First-principles data

formula & method & remark & bond dissociation enthalpy at 298 K [kJ/mol] & G(products) − G(reactants) at 298 K and 1 bar [kJ/mol] & G(products) − G(reactants) at 500 K and 1 bar [kJ/mol] & G(products) − G(reactants) at 700 K and 1 bar [kJ/mol] \\
\hline
gas-phase reaction ZnMe(NEtMe) → ZnMe + NEtMe & ωB97M-V//PBE0-D3(BJ) & not checked against measurements & 292.4 & 244 & 209 & 175 \\